First-principles data

We ran r²SCAN on Si on Sn's site in rutile SnO2 [P42/mnm] (net spin 1 μB at charge +1 and 0 μB at charge 0) (remark: one charge would lose its carrier to a band; from an extrapolated curve; such values missed their lab check) and found that its ΔE_rel at q = +1, initial geometry q = 0 is 0.33 eV and its Huang–Rhys factor on the q = +1 potential energy surface, starting from the q = 0 structure is 5.7.
We ran r²SCAN on the C–H complex (C_O–H_i) in monoclinic gallia (O site in a shell of 3 Ga, mean radius 1.91 Å, charge states 0 and -1 with net moments of 1 μB and 0 μB respectively) (remark: one charge is never the lowest (negative U); such values missed their lab check) and found that its ΔE_rel at q = 0, initial geometry q = -1 is 0.97 eV, its Huang–Rhys factor on the q = 0 potential energy surface, starting from the q = -1 structure is 23, its energy of the effective phonon mode at charge 0, 1D configuration coordinate for the 0/-1 transition is 35 meV, its ΔE_rel at q = -1, initial geometry q = 0 is 1.05 eV, its Huang–Rhys factor on the q = -1 potential energy surface, starting from the q = 0 structure is 24 and its energy of the effective phonon mode at charge -1, 1D configuration coordinate for the 0/-1 transition is 38 meV.
We ran HISS on a W-on-Si substitution (WSi) in 3C-carborundum (total magnetic moment 0 μB for q = +2 and 1 μB for q = +1) (remark: such values missed their lab check) and found that its ΔE_rel at q = +2, initial geometry q = +1 is 0.37 eV, its Huang–Rhys factor on the q = +2 potential energy surface, starting from the q = +1 structure is 4.2, its energy of the effective phonon mode at charge +2, 1D configuration coordinate for the +2/+1 transition is 81 meV, its ΔE_rel at q = +1, initial geometry q = +2 is 0.37 eV, its Huang–Rhys factor on the q = +1 potential energy surface, starting from the q = +2 structure is 4.2 and its energy of the effective phonon mode at charge +1, 1D configuration coordinate for the +2/+1 transition is 80 meV.
When N on O's site in HfZrO4 [Pc] (on the O site with 2 Hf + 1 Zr neighbours at a mean 2.11 Å, net spin 1 μB at charge +2 and 0 μB at charge +1, in a metastable form at charge +2) is calculated with HISS (remark: such values missed their lab check), the ΔE_rel at q = +2, initial geometry q = +1 is 1.47 eV, the Huang–Rhys factor on the q = +2 potential energy surface, starting from the q = +1 structure is 38, the energy of the effective phonon mode at charge +2, 1D configuration coordinate for the +2/+1 transition is 34 meV, the ΔE_rel at q = +1, initial geometry q = +2 is 1.50 eV, the Huang–Rhys factor on the q = +1 potential energy surface, starting from the q = +2 structure is 37 and the energy of the effective phonon mode at charge +1, 1D configuration coordinate for the +2/+1 transition is 36 meV.
We ran r²SCAN on a vanadium-on-Y substitution in cubic yttrium(III) oxide [Ia-3] (Y site in a shell of 6 O, mean radius 2.28 Å, charge states +1 and 0 with net moments of 1 μB and 2 μB respectively) (remark: such values missed their lab check) and found that its ΔE_rel at q = +1, initial geometry q = 0 is 1.04 eV, its Huang–Rhys factor on the q = +1 potential energy surface, starting from the q = 0 structure is 17, its energy of the effective phonon mode at charge +1, 1D configuration coordinate for the +1/0 transition is 56 meV, its ΔE_rel at q = 0, initial geometry q = +1 is 1.09 eV, its Huang–Rhys factor on the q = 0 potential energy surface, starting from the q = +1 structure is 19 and its energy of the effective phonon mode at charge 0, 1D configuration coordinate for the +1/0 transition is 52 meV.
When the Bi–Si complex (Bi_Si–Si_i) in diamond cubic elemental silicon [Fd-3m] (net magnetization 0 μB (q = +1), 1 μB (q = 0), metastable geometry for q = +1) is calculated with HSE06 (remark: it has rearranged away from the named sites; such values missed their lab check), the ΔE_rel at q = +1, initial geometry q = 0 is 0.03 eV, the Huang–Rhys factor on the q = +1 potential energy surface, starting from the q = 0 structure is 3.0, the energy of the effective phonon mode at charge +1, 1D configuration coordinate for the +1/0 transition is 12 meV, the ΔE_rel at q = 0, initial geometry q = +1 is 0.04 eV, the Huang–Rhys factor on the q = 0 potential energy surface, starting from the q = +1 structure is 3.1 and the energy of the effective phonon mode at charge 0, 1D configuration coordinate for the +1/0 transition is 12 meV.
We ran HISS on In on Hf's site next to Nb on Hf's site in monoclinic HfO2 [P21/c] (net spin 1 μB at charge -1 and 2 μB at charge -2, in a metastable form at charge -1) (remark: the pair isn't bound at some charges; such values missed their lab check) and found that its ΔE_rel at q = -1, initial geometry q = -2 is 1.01 eV, its Huang–Rhys factor on the q = -1 potential energy surface, starting from the q = -2 structure is 17, its energy of the effective phonon mode at charge -1, 1D configuration coordinate for the -1/-2 transition is 55 meV, its ΔE_rel at q = -2, initial geometry q = -1 is 0.99 eV, its Huang–Rhys factor on the q = -2 potential energy surface, starting from the q = -1 structure is 17 and its energy of the effective phonon mode at charge -2, 1D configuration coordinate for the -1/-2 transition is 52 meV.
When a divacancy (V2) (VC–VC) in cubic carbon [Fd-3m] (total magnetic moment 1 μB for q = +1 and 2 μB for q = 0) is calculated with DD-r²SCAN (remark: the spin is unsure; such values missed their lab check), the ΔE_rel at q = +1, initial geometry q = 0 is 0.10 eV, the Huang–Rhys factor on the q = +1 potential energy surface, starting from the q = 0 structure is 1.3, the energy of the effective phonon mode at charge +1, 1D configuration coordinate for the +1/0 transition is 76 meV, the ΔE_rel at q = 0, initial geometry q = +1 is 0.11 eV, the Huang–Rhys factor on the q = 0 potential energy surface, starting from the q = +1 structure is 1.3 and the energy of the effective phonon mode at charge 0, 1D configuration coordinate for the +1/0 transition is 82 meV.
We ran HISS on a C-on-Al substitution (CAl) in alpha-aluminium oxide [R-3c] (net magnetization 0 μB (q = -1), 1 μB (q = -2), metastable geometry for q = -1) (remark: it has rearranged away from the named sites; one charge is never the lowest (negative U); such values missed their lab check) and found that its ΔE_rel at q = -1, initial geometry q = -2 is 3.06 eV and its ΔE_rel at q = -2, initial geometry q = -1 is 2.10 eV.
We ran r²SCAN on C on Si's site next to a vacancy of N in β-Si3N4 [P63/m] (on the N site with 3 Si neighbours at a mean 1.73 Å, net spin 0 μB at charge +3 and 1 μB at charge +2) (remark: one charge is never the lowest (negative U); from an extrapolated curve; such values missed their lab check) and found that its ΔE_rel at q = +3, initial geometry q = +2 is 1.80 eV and its Huang–Rhys factor on the q = +3 potential energy surface, starting from the q = +2 structure is 59.
We ran HISS on a Cu-on-La substitution (CuLa) in hexagonal lanthanum(III) oxide (total magnetic moment 2 μB for q = +2 and 1 μB for q = +1) (remark: it has rearranged away from the named sites; the same atoms are lower as another defect; such values missed their lab check) and found that its ΔE_rel at q = +2, initial geometry q = +1 is 1.11 eV, its Huang–Rhys factor on the q = +2 potential energy surface, starting from the q = +1 structure is 41, its energy of the effective phonon mode at charge +2, 1D configuration coordinate for the +2/+1 transition is 22 meV, its ΔE_rel at q = +1, initial geometry q = +2 is 1.23 eV, its Huang–Rhys factor on the q = +1 potential energy surface, starting from the q = +2 structure is 43 and its energy of the effective phonon mode at charge +1, 1D configuration coordinate for the +2/+1 transition is 24 meV.
We ran HISS on the N–H complex (N_O–H_i) in α-quartz silicon dioxide (net magnetization 1 μB (q = -1), 0 μB (q = -2), metastable geometry for q = -2) (remark: one charge is never the lowest (negative U); the pair isn't bound at some charges; such values missed their lab check) and found that its ΔE_rel at q = -1, initial geometry q = -2 is 2.53 eV.
When Ga on Al's site next to a vacancy of N in wurtzite AlN [P63mc] (net spin 1 μB at charge +2 and 0 μB at charge +1) is calculated with DD-r²SCAN (remark: such values missed their lab check), the ΔE_rel at q = +2, initial geometry q = +1 is 1.12 eV, the Huang–Rhys factor on the q = +2 potential energy surface, starting from the q = +1 structure is 36, the energy of the effective phonon mode at charge +2, 1D configuration coordinate for the +2/+1 transition is 27 meV, the ΔE_rel at q = +1, initial geometry q = +2 is 1.24 eV, the Huang–Rhys factor on the q = +1 potential energy surface, starting from the q = +2 structure is 33 and the energy of the effective phonon mode at charge +1, 1D configuration coordinate for the +2/+1 transition is 33 meV.
When the As–Bi complex (AsGe–BiGe) in germanium-I (total magnetic moment 0 μB for q = +2 and 1 μB for q = +1) is calculated with HISS (remark: one charge is never the lowest (negative U); the pair isn't bound at some charges; such values missed their lab check), the ΔE_rel at q = +2, initial geometry q = +1 is 0.18 eV, the Huang–Rhys factor on the q = +2 potential energy surface, starting from the q = +1 structure is 13, the energy of the effective phonon mode at charge +2, 1D configuration coordinate for the +2/+1 transition is 14 meV, the energy of the effective phonon mode at charge +1, 1D configuration coordinate for the +2/+1 transition is 11 meV and the emission FWHM at 0 K for hole capture in charge state +1 is 0.13 eV.
When the Si–vacancy complex (SiAs–VGa) in ZB gallium(III) arsenide (total magnetic moment 0 μB for q = -2 and 1 μB for q = -3) is calculated with HSE06 (remark: the pair isn't bound at some charges; such values missed their lab check), the ΔE_rel at q = -2, initial geometry q = -3 is 0.15 eV, the Huang–Rhys factor on the q = -2 potential energy surface, starting from the q = -3 structure is 9.2, the energy of the effective phonon mode at charge -2, 1D configuration coordinate for the -2/-3 transition is 15 meV, the ΔE_rel at q = -3, initial geometry q = -2 is 0.16 eV, the Huang–Rhys factor on the q = -3 potential energy surface, starting from the q = -2 structure is 10 and the energy of the effective phonon mode at charge -3, 1D configuration coordinate for the -2/-3 transition is 15 meV.
We ran HSE06 on the S–vacancy complex (SO–VO) in wurtzite zinc(II) oxide [P6_3mc] (total magnetic moment 1 μB for q = +1 and 0 μB for q = 0) (remark: one charge is never the lowest (negative U); such values missed their lab check) and found that its ΔE_rel at q = +1, initial geometry q = 0 is 1.00 eV, its Huang–Rhys factor on the q = +1 potential energy surface, starting from the q = 0 structure is 57, its energy of the effective phonon mode at charge +1, 1D configuration coordinate for the +1/0 transition is 15 meV, its ΔE_rel at q = 0, initial geometry q = +1 is 1.06 eV, its Huang–Rhys factor on the q = 0 potential energy surface, starting from the q = +1 structure is 46 and its energy of the effective phonon mode at charge 0, 1D configuration coordinate for the +1/0 transition is 20 meV.
When the N–vacancy complex (NO–VZn) in monoclinic indium gallium zinc oxide [P2/m] (ordered cation sublattice, O site of 3 In, 1 Zn neighbours (average 2.12 Å), on e⁻ capture the O site of 2 Ga, 2 Zn neighbours (average 1.99 Å), net spin 0 μB in the +3 state and 1 μB in the +2 state) is calculated with HSE06 (remark: it has rearranged away from the named sites; the same atoms are lower as another defect; from an extrapolated curve; such values missed their lab check), the ΔE_rel at q = +2, initial geometry q = +3 is 1.53 eV and the Huang–Rhys factor on the q = +2 potential energy surface, starting from the q = +3 structure is 40.
When Ta on Ge's site in α-GeSe [Pnma] is calculated with r²SCAN+rVV10 with HSE06 band edges (remark: unreliable, as a larger cell changes the relaxation energy greatly), the relaxation energy for electron capture in charge state +1 is 0.53 eV.
We ran HISS on Mn on In's site in bixbyite In2O3 [Ia-3] (on the In site with 6 O neighbours at a mean 2.19 Å, net spin 3 μB at charge +1 and 4 μB at charge 0, in a metastable form at charge +1) (remark: such values missed their lab check) and found that its ΔE_rel at q = +1, initial geometry q = 0 is 1.25 eV, its Huang–Rhys factor on the q = +1 potential energy surface, starting from the q = 0 structure is 27, its energy of the effective phonon mode at charge +1, 1D configuration coordinate for the +1/0 transition is 42 meV, its ΔE_rel at q = 0, initial geometry q = +1 is 1.59 eV, its Huang–Rhys factor on the q = 0 potential energy surface, starting from the q = +1 structure is 41 and its energy of the effective phonon mode at charge 0, 1D configuration coordinate for the +1/0 transition is 36 meV.
We ran DD-r²SCAN on antisite B on the N sublattice (BN) in cubic boron nitride (total magnetic moment 1 μB for q = +1 and 2 μB for q = 0) (remark: the spin is unsure; such values missed their lab check) and found that its ΔE_rel at q = +1, initial geometry q = 0 is 0.83 eV, its Huang–Rhys factor on the q = +1 potential energy surface, starting from the q = 0 structure is 8.8, its energy of the effective phonon mode at charge +1, 1D configuration coordinate for the +1/0 transition is 86 meV, its ΔE_rel at q = 0, initial geometry q = +1 is 1.36 eV, its Huang–Rhys factor on the q = 0 potential energy surface, starting from the q = +1 structure is 12 and its energy of the effective phonon mode at charge 0, 1D configuration coordinate for the +1/0 transition is 112 meV.
When a N-on-O substitution (NO) in zircon-type ZrSiO4 (total magnetic moment 1 μB for q = 0 and 0 μB for q = -1) is calculated with HSE06 (remark: such values missed their lab check), the ΔE_rel at q = 0, initial geometry q = -1 is 1.25 eV, the Huang–Rhys factor on the q = 0 potential energy surface, starting from the q = -1 structure is 26, the energy of the effective phonon mode at charge 0, 1D configuration coordinate for the 0/-1 transition is 42 meV, the ΔE_rel at q = -1, initial geometry q = 0 is 1.24 eV, the Huang–Rhys factor on the q = -1 potential energy surface, starting from the q = 0 structure is 24 and the energy of the effective phonon mode at charge -1, 1D configuration coordinate for the 0/-1 transition is 45 meV.
When the Cd–vacancy complex (CdGa–VGa) in wurtzite gallium(III) nitride (net magnetization 0 μB (q = 0), 1 μB (q = -1), metastable geometry for q = -1) is calculated with r²SCAN (remark: the same atoms are lower as another defect; a lower electronic state was found; such values missed their lab check), the ΔE_rel at q = 0, initial geometry q = -1 is 0.76 eV, the Huang–Rhys factor on the q = 0 potential energy surface, starting from the q = -1 structure is 23, the energy of the effective phonon mode at charge 0, 1D configuration coordinate for the 0/-1 transition is 29 meV, the ΔE_rel at q = -1, initial geometry q = 0 is 0.87 eV, the Huang–Rhys factor on the q = -1 potential energy surface, starting from the q = 0 structure is 29 and the energy of the effective phonon mode at charge -1, 1D configuration coordinate for the 0/-1 transition is 27 meV.
When a vanadium-on-Al substitution in rhombohedral perovskite lanthanum aluminum oxide (total magnetic moment 2 μB for q = 0 and 3 μB for q = -1) is calculated with DD-r²SCAN (remark: such values missed their lab check), the ΔE_rel at q = 0, initial geometry q = -1 is 1.05 eV, the Huang–Rhys factor on the q = 0 potential energy surface, starting from the q = -1 structure is 20, the energy of the effective phonon mode at charge 0, 1D configuration coordinate for the 0/-1 transition is 45 meV, the ΔE_rel at q = -1, initial geometry q = 0 is 1.02 eV, the Huang–Rhys factor on the q = -1 potential energy surface, starting from the q = 0 structure is 20 and the energy of the effective phonon mode at charge -1, 1D configuration coordinate for the 0/-1 transition is 44 meV.
We ran HISS on a C-on-O substitution (CO) in baddeleyite (zirconium oxide) (4-fold Zr-coordinated O site, mean distance 2.21 Å, total magnetic moment 0 μB for q = 0 and 1 μB for q = -1, metastable configuration for q = 0) (remark: one charge is never the lowest (negative U); a lower electronic state was found; such values missed their lab check) and found that its ΔE_rel at q = 0, initial geometry q = -1 is 1.66 eV.